[MACE-MPA-0 (machine-learned potential)] tetragonal Ca2Pd4SnGeSi2 in P4mm, 1 + 1 superlattice: GH = 27.50 GPa, Young's modulus (Voigt–Reuss–Hill average) = 74.32 GPa, polycrystalline Poisson's ratio ν (Hill average) = 0.351, polycrystalline longitudinal sound velocity = 4.298 km s⁻¹, vt (polycrystal) = 2.058 km s⁻¹, Debye temperature from elastic constants = 257.0 K
[vdW-DF3-opt2] rhombohedral Sc4As2BiSb in R-3m, 1 + 1 superlattice: electronic density of states near the Fermi level (within about 0.4 eV) = 0.252 states/eV per atom
[PET-OMAD-S (machine-learned potential)] ZrPdPtSiGe in C222, 2 + 2 superlattice: formation energy = -0.76 eV per atom
[PET-OMat-S (machine-learned potential)] monoclinic In4SbAs2P in Cm, 1 + 1 superlattice: vt (polycrystal) = 2.121 km s⁻¹, Debye temperature from elastic constants = 225.2 K
[r2SCAN+D3(BJ)] trigonal VSeS in P-3m1, 4 + 4 superlattice: electronic density of states near the Fermi level (within about 0.4 eV) = 0.578 states/eV per atom, spin polarization ratio near the Fermi energy = 77.15 %, largest atomic spin magnetic moment = 1.201 Bohr magnetons
[PET-OMAD-S (machine-learned potential)] Y2ZnAl in P4/mmm: mean atomic volume = 22.3 A^3/atom
[MVS] trigonal HfRh2AsP in P-3m1, 2 + 2 superlattice: electronic density of states near the Fermi level (within about 0.4 eV) = 0.486 states/eV per atom
[revTPSS] monoclinic Cu2AlInBr8 in C2, 1 + 1 superlattice (remark: doubtful: it includes the strain energy of another functional's geometry): formation energy = -0.77 eV per atom